Calculated properties

Formula, System, Theory, Remark, Result
GaN, "pair made of a vacancy on the gallium sublattice and manganese at the gallium position, charge +1, spin 2, about C1 symmetry, nucleus: Ga with 4 N at 1.93 to 1.94 Å, 4.53 Å from the atom with the most spin", HSE, a state with opposed spins is lower; the ground state is unsure, ⁶⁹Ga quadrupole coupling constant 8.42 MHz; quadrupolar asymmetry parameter ηQ 0.44; ∫(ρ↑ − ρ↓) dV over the atom's Voronoi cell -0.003 electrons; local s-channel spin population (PAW-sphere projection) -0.006 electrons; p-projected spin magnetization within the atom's PAW sphere -0.010 electrons; atomic d spin population ρd (PAW sphere) 0.010 electrons
monoclinic Ga₂O₃, "gold at the gallium position, charge +1, spin 1/2, on the Ga site with 6 O at a mean 2.00 Å, about C1 symmetry, nucleus: Ga with 6 O at 1.91 to 2.19 Å, 3.17 Å from the atom with the most spin", r2SCAN on HSE06 geometries, -, ⁶⁹Ga quadrupole coupling constant 16.3 MHz; ∫(ρ↑ − ρ↓) dV over the atom's Voronoi cell -0.002 electrons